LiNbO3-type NiTiO<sub>3</sub>, F<sub>O</sub> defect, 1 in every 24 substituted | DFT-PBEsol (remark: not the ground state) | substitution energy -0.1 eV
Ge<sub>3</sub>N<sub>4</sub> (space group I4<sub>1</sub>/amd, no. 141), Cu<sub>Ge</sub> defect (4-fold site), 1 in every 12 substituted | DFT (LDA) (remark: doubtful: it includes the strain energy of another functional's geometry) | substitution energy 4.3 eV
Ca<sub>3</sub>LaTi<sub>4</sub>O<sub>12</sub> (space group Pm, no. 6), F<sub>O</sub> defect (site 4 of 8), 1 in every 24 substituted | r²SCAN+D3(BJ)-ATM | substitution energy 0.4 eV
MgY<sub>2</sub>Rh<sub>4</sub>P<sub>3</sub> (space group C222, no. 21), As<sub>P</sub> defect (8-fold site), 1 in every 9 substituted | DFT (r2SCAN) | substitution energy 0.0 eV
LaCuGa (space group P31m, no. 157), Pd<sub>Cu</sub> defect (next to 3 Ga and 6 La), 1 in every 18 substituted | DFT-PBEsol | substitution energy -1.3 eV
MgCd<sub>2</sub>Zn<sub>3</sub>O<sub>6</sub> (space group Pm, no. 6), Hg<sub>Cd</sub> defect (site 1 of 2), 1 in every 4 substituted | hybrid DFT (HSE06) (remark: doubtful: it includes the strain energy of another functional's geometry) | substitution energy 1.8 eV
La2IrPt3Ga4 (space group C222), In substituting for Ga (site 3 of 3), 1 in 12 | DFT (r2SCAN) | substitution energy 0.9 eV
Mg2GeO4 (space group Fd-3m), B substituting for Ge, 1 in 8 | hybrid DFT (HSE06) (remark: doubtful: it includes the strain energy of another functional's geometry) | substitution energy 3.0 eV
Ni3Cu (space group C2/m), Pd substituting for Ni (next to 4 Cu and 8 Ni), 1 in 27 | DFT (r2SCAN) (remark: doubtful: it includes the strain energy of another functional's geometry) | substitution energy 0.1 eV
Mg<sub>2</sub>SiO<sub>4</sub> (space group P-3m1, no. 164), Cr<sub>Si</sub> defect, 1 in every 6 substituted | hybrid DFT (HSE06) (remark: doubtful: it includes the strain energy of another functional's geometry) | substitution energy 3.6 eV
AuHf₂N (space group #194), Sb on the Au site, sublattice concentration 1/8 | DFT-PBEsol | substitution energy -0.1 eV
Mg2HgZnTe4 (space group P-4m2), In substituting for Zn, 1 in 4 | DFT (r2SCAN) (remark: doubtful) | substitution energy 0.7 eV
Hf<sub>5</sub>In<sub>2</sub> (space group P-1, no. 2), Ga<sub>In</sub> defect, 1 in every 8 substituted | SG4 (remark: doubtful: it includes the strain energy of another functional's geometry) | substitution energy -0.2 eV
YAlGe (space group I4/mmm, no. 139), La<sub>Y</sub> defect, 1 in every 10 substituted | DFT-PBEsol | substitution energy 0.3 eV
Hf<sub>3</sub>TiN<sub>4</sub> (space group C2/m, no. 12), O<sub>N</sub> defect (site 1 of 5), 1 in every 24 substituted | DFT-PBEsol | substitution energy -1.2 eV
Sc<sub>2</sub>GeSe<sub>4</sub> (space group I4<sub>1</sub>/amd, no. 141), Bi<sub>Ge</sub> defect, 1 in every 4 substituted | DFT (LDA) | substitution energy 0.8 eV